Simulation summary

Cd (0001) bonded to SiO2 (101) (α-cristobalite type) by r2SCAN+rVV10 -> interface spacing 2.92 Å
Mo (110) bonded to fluorite-type CaF2 (111) by r2SCAN+rVV10 -> interface spacing 2.39 Å